When Ag₃Au₃Cu₂ in Immm, no. 71 is calculated with DFT-r2SCAN, the Cu 3d projected DOS at the Fermi level (states/eV per Cu atom) is 0.096, the Ag 4d projected DOS at the Fermi level (states/eV per Ag atom) is 0.048 and the Au 5d projected DOS at the Fermi level (states/eV per Au atom) is 0.069. When InZnZr₆ in P4/mmm, no. 123 is calculated with DFT-r2SCAN, the Zr 4d projected DOS at the Fermi level (states/eV per Zr atom) is 1.07, the Zn 3d projected DOS at the Fermi level (states/eV per Zn atom) is 0.018, the In 5s projected DOS at the Fermi level (states/eV per In atom) is 0.013 and the In 5p projected DOS at the Fermi level (states/eV per In atom) is 0.15. When NiRu₆Ta₅ in Immm, no. 71 is calculated with DFT-r2SCAN, the Ta 5d projected DOS at the Fermi level (states/eV per Ta atom) is 0.48, the Ni 3d projected DOS at the Fermi level (states/eV per Ni atom) is 0.52 and the Ru 4d projected DOS at the Fermi level (states/eV per Ru atom) is 0.44. When Ba₃Pt₂ in P3̄m1, no. 164 is calculated with DFT-r2SCAN, the Ba 5d projected DOS at the Fermi level (states/eV per Ba atom) is 0.64 and the Pt 5d projected DOS at the Fermi level (states/eV per Pt atom) is 0.14.